Computed values

Crystal & Symmetry & System & Theory & Remark & Result \\
\hline
restructured form of amorphous InGaZnO$_{4}$ with OH, subsequently with OH swapped for Cl at 3.4/nm² & - & recoil ejection of InCl from the surface, kick along the outward normal to the group InCl as a whole, which has 4 In-O bonds to the surface and whose In lies 1.89 Å below the highest atom, 1.16 nm² cell at 0 K, one trajectory after a recoil of 14.02 eV, the departing fragment being the kicked atoms with any ligands that hung on them, less any that have broken away & r2SCAN molecular dynamics & a learned potential made the glass & Δz$_{frag}$ at t = 122.8 fs 3.51 Å; Δz$_{frag}$ at t = 157.3 fs 4.00 Å; Δz$_{frag}$ at t = 196.3 fs 4.51 Å \\
zincblende zinc monosulfide & F$\bar{4}$3m & Ti substitutional on Zn & DFT-HSE06 & this method missed its lab check & maximum stable charge state 2 e; lowest thermodynamically stable charge state 0.00 e \\
elementary step SiF2I2* → SiFI2* + F* at the Si/Ti-terminated (0001) surface of Ti5Si3 & - & - & r2SCAN+rVV10//rev-vdW-DF2 & not checked against measurements; run without spin, with rev-vdW-DF2's change with spin added; the program warned about an electronic state; an adsorbate has partly split & energy change of the surface reaction, each species adsorbed on its own -1.67 eV \\
aqueous cleavage of the Ti-N bond of Ti(OOH)(OH)2-NHTi(OH)3 (a cluster model of titanium nitride in peroxide) by HF2⁻ & - & 3 further explicit waters, etchant at 1 mol/L, an alternative to the lowest path found, a path on which the metal first binds the new group & PBE0-D3(BJ)/SMD//B3LYP-D4 & this method missed its lab check; the metal has fewer neighbors than in many solids, so may react far more easily than its film; the metal may hold too few waters; ωB97M-V's barriers on metals are below measured ones; forms with a further bridge, which can be much lower, were left out & ΔG‡ at 25 °C (maximum rise in G from the reactants or any prior minimum) 31.0 kJ mol⁻¹ \\
layered hexagonal AlN alloyed with Zn and Si (16.7% and 16.7% of the cation sublattice, respectively), flat layers imposed & - & clamped to the wurtzite phase's (0001) plane at +1% biaxial strain, one quasi-random Al32Zn8Si8N48 cell & DFT (LDA) & the same calculation in HSE06 missed its lab check & calculated VBM–CBM gap (counting any defect levels) 2.57 eV \\
solid C15H30N3O6Sb (SMILES CCN(CC)C(=O)[O][Sb]([O]C(=O)N(CC)CC)[O]C(=O)N(CC)CC) & - & molecular crystal, space group R-3, 2 formula units per primitive cell & rev-vdW-DF2 & this method missed its lab check on differences between like compounds; melting and decomposition are ignored; this functional's sublimation energies depend on the pseudopotentials & decadic logarithm of the saturation pressure p$_{sat}$ in Pa at 25 °C -9.0; decadic logarithm of the saturation pressure p$_{sat}$ in Pa at 150 °C 0.2; decadic logarithm of the saturation pressure p$_{sat}$ in Pa at 200 °C 2.4; decadic logarithm of the saturation pressure p$_{sat}$ in Pa at 250 °C 4.3; sublimation point at 1 Torr 465 K \\
Sc-doped polar orthorhombic HfO$_{2}$ (Pca2₁) with Sc on 12.5% of cation sites and charge-compensating vacancies on 3.12% of O sites & - & (001) film at -2% biaxial strain, one quasi-random Hf28Sc4O62 cell, uniform polarization reversal through the tetragonal structure & r2SCAN+rVV10 & the tetragonal structure is distorted & mean distance moved by the anions relative to the cations 0.479 Å; effective charge per anion over the polarisation reversal path -2.02 e \\
B(CH$_{3}$)(OCH$_{3}$)$_{2}$ + CH$_{3}$OH → B(OCH$_{3}$)$_{3}$ + CH$_{4}$ (gas-phase protonolysis) & - & - & ωB97X-D3(BJ) & - & length of the reacting B–C bond in the first reactant 1.58 Å; B–C Mayer bond order in the first reactant (reacting bond) 1.20; net charge on the B atom in reactant 1 by Hirshfeld partitioning 0.26 e; internuclear distance of the reacting H–O bond in the second reactant 0.96 Å; Mayer bond order in reactant 2 of the H–O bond involved in the reaction 0.98 \\
bare Cu(111) & - & C atom (bonded to 3 H and Si; one of 3 alike) of intact adsorbed SiMe3(OH), coverage 1.14 per nm² & PBEsol ΔSCF on r2SCAN+rVV10 geometries & its lab check passed, but had no case like this; the hole is probably overscreened in this small cell & C 1s core-level binding energy (CLBE, Fermi-level reference, aligned to one measured peak) 284.20 eV \\
BaTiO$_{3}$ in the perovskite structure with 1 Zn and 2 La substituting for Ti and Ba, respectively, per 8 f.u. & - & lowest arrangement found, stress-free, space group Cm, pseudocubic axes a ≤ b ≤ c & DFT-PBEsol & not checked against measurements; includes local shifts around the defects & site-averaged Ti polar displacement δ$_{a}$ 0.024 Å; avg. Ti polar shift ∥ b 0.099 Å; average polar shift of Ti in the c direction 0.099 Å \\
bare α-Al2O3(0001) & - & band of the symmetric Si-C stretch of CH3 bonded to Si (mixed with the Al-O stretch of O bonded to three Al and Si; one mode per cell) at the reacting site after the step SiMe3(NMe2) → SiMe3* + NMe2*, 1.4 nm² cell & r2SCAN+rVV10 & other bonds also changed, which the equation doesn't show; the product may have lower forms & mean length of the bonds involved in the stretch 1.863 Å; Cartesian IFC between the bonded atoms in the bond direction 14.8 eV/Å²; proportion of the band due to the named motion 51 % \\
clean rutile SnO$_{2}$ (110) surface & - & ordered monolayer of the amine C4H11N (R-NH2 → RNH2*, R = butyl), 2.33 molecules per nm², 1 per cell & rev-vdW-DF2 & sensitive to the slab's thickness & count of tail torsion angles in the gauche state 0 per cell; average number of bonds to the surface 1 per molecule; molecule–substrate bond length d(N–Sn) 2.26 Å \\